Calculated properties

## (101) surface of α-cristobalite SiO2 with 4.9 Q³ silanols/nm², band of the Si-O stretch of O bonded to Mg and Si (one mode per cell) at the reacting site after the step Mg-O-H* + Hf(NMe2)4 → Mg-O-Hf(NMe2)3* + HNMe2 (earlier: MgCp2 binds at O-H and loses Cp as CpH, then H2O replaces the grafted group's Cp with OH, releasing CpH), slab model with a cell area of 1.6 nm²
r2SCAN+rVV10 results
remark: such values missed their lab check in r2SCAN+rVV10; the product may have lower forms
harmonic wavenumber: 1112 cm-1
harmonic wavenumber with D in place of H: 1111 cm-1

## H2O2-mediated Zr–O bond scission in the ZrO2 model cluster Zr(OH)F2-OZr(OH)3 in water without cleavage of the etchant's O–O bond, 3 additional explicit H₂O, etchant at 1 mol L⁻¹, path starting with binding of the new group at the metal center
ωB97M-V/C-PCM//B3LYP-D4 results
remark: this method missed its lab check; in ωB97M-V/SMD it lies below a neighboring minimum, so is no barrier from that side; includes the metal's uptake of water; the metal may hold too few waters; forms with a further bridge, which can be much lower, were left out
Gibbs energy of the second transition state relative to the separated reactants (H transfer, 25 °C): -143.2 kJ/mol

## monoclinic (P21/c) ZrO2 with S on 1.56% of the anion sites, stress-free, Zr32O63S cell
r2SCAN+rVV10 results
remark: not checked against measurements
Hill bulk modulus: 171 GPa
Hill shear modulus: 95 GPa

## HfZrO4 (space group Pc), Al on Hf's site next to N on O's site, polar orthorhombic phase, Hf and Zr in alternate (001) planes, charge +3, spin 1/2, on the O site with 2 Hf and 1 Zr at a mean 2.11 Å, about C1 symmetry, nucleus: Al with 4 O at 1.79 to 1.89 Å, 1 N at 1.94 Å, 1 Hf at 2.91 Å and 1 Zr at 2.93 Å, part of the defect, 1.94 Å from the atom with the most spin
HSE06 results
remark: the isotropic part lacks core polarization
isotropic ²⁷Al hyperfine coupling a: 32.7 MHz
axial ²⁷Al hyperfine coupling b (A∥ = a + 2b): 5.18 MHz

## surface reaction cyclo[C(O)CHCHCHCHCH](ads) → cyclo[CCHCHCHCHCH](ads) + O(ads) on Rh(100)
r2SCAN+rVV10//rev-vdW-DF2 results
remark: the same calculation in rev-vdW-DF2 missed its lab check
activation barrier from the adsorbed reactant: 1.74 eV

## wurtzite Al0.67Sc0.33N(0001) thin-film capacitor with its top and bottom Pt(111) electrodes shorted together, 8 cation planes thick, ordered alloy with zigzag chains of the rarer cation, fcc Pt strained to fit the film, abrupt single-domain model, polarized from bottom to top, with one N vacancy in the layer of cation plane 4 from the bottom, one per 55 Å², neutral cell, planes counted from the interface that the polarization points away from
r2SCAN+rVV10 results
remark: not checked against measurements
density of states at the Fermi level in cation plane 7: 0.0083 per eV per cation
density of states at the Fermi level in cation plane 8: 0.017 per eV per cation

## PtAl2 (space group Fm-3m, cubic), freestanding [100]-oriented nanowire, 0.58 nm in diameter,, 9-atom Al6Pt3 repeat unit
RPBE on rescaled r2SCAN geometries results
remark: not checked against measurements
excess energy over the bulk crystal (0 K): 1.021 eV/atom
excess energy per nominal surface area (0 K): 1.34 J/m²

## the reaction Si3H8* → SiH3SiHSiH3* + H* on Si-terminated CoSi2(111) precovered with 3.6 CO per nm², 1.12 nm² cell
RPBE//rev-vdW-DF2 results
remark: an adsorbed state may be short-lived
reverse activation barrier from the separately adsorbed products: 0.99 eV

## SiCl4(a) → SiCl3(a) + Cl(a) on the Ni(111) facet
rev-vdW-DF2 results
remark: not checked against measurements
reaction energy (each species adsorbed separately): -1.59 eV

## monoclinic HfO2, Nb dopant on a Hf site complexed with a Zr dopant on a Hf site, spin-1 center in the -1 charge state, symmetry close to C1
HSE06 results
net spin on all the Hf atoms: 0.08 electrons
net spin on all the Nb atoms: 1.49 electrons
net spin on all the O atoms: 0.42 electrons
net spin on all the Zr atoms: 0.02 electrons

## I-loss step SiI3OCH(CH2N(CH3)2)(CH3)* → SiI2OCH(CH2N(CH3)2)(CH3)* + I* on the mixed Ni/Si-terminated NiSi(010) slab (axes b < a < c)
r2SCAN+rVV10//rev-vdW-DF2 results
remark: not checked against measurements; the surface itself rearranges
reaction energy (each species adsorbed separately): -1.89 eV

## Ir(111), with a quarter layer of O in fcc hollows (2×2), band of the rock of CH2 bonded to C and Ir (mixed with the skeletal bend at C bonded to three C and Ru; one mode per cell) at the reacting site after the step Ru(EtCp)2 → C14H17Ru* + H* (Ru(EtCp)2 dissociates at a C-H bond of an ethyl's CH3), 1.0 nm² cell
PBEsol results
remark: such values missed their lab check in r2SCAN+rVV10; the product may have lower forms
harmonic wavenumber: 626 cm-1